First-principles data

crystal  case  method  remark  result
α-quartz SiO2(10-10) with 7.6 vicinal silanols per nm²  etch step (*O)3Si(OH) + HF(g) + NH3(g) → (*O)2SiF(OH) + *OH + NH3(g) (HF breaking the Si-O back bond, with NH3 as the proton's relay), simulation cell of 1.31 nm²  RPBE//r2SCAN+rVV10  not checked against measurements  co-adsorption energy of both molecules before reaction (negative if bound) -0.78 eV; reaction energy (from the separated reactants to the separated products) 1.08 eV; reaction energy (from the separated reactants to the separated products, at the best site found) -0.11 eV; reaction energy (from the separated reactants to the adsorbed products, before desorption) 1.00 eV
(2×1)-reconstructed Si(100) carrying one H on every dimer atom  etch step (*Si)2Si(OH)2 + H2O(g) + NH3(g) → (*Si)Si(OH)3 + *SiH + NH3(g) (H2O breaking the Si-Si back bond, with NH3 as the proton's relay; once the site has reacted with 1 H2O), surface area of 1.18 nm² per cell  rev-vdW-DF2//r2SCAN+rVV10  not checked against measurements  co-adsorption energy of both molecules before reaction (negative if bound) -1.01 eV; reaction energy (from the separated reactants to the separated products) -0.68 eV; reaction energy (from the separated reactants to the separated products, at the best site found) -0.77 eV; reaction energy (from the separated reactants to the adsorbed products, before desorption) -1.21 eV; desorption energy of the gaseous product 0.53 eV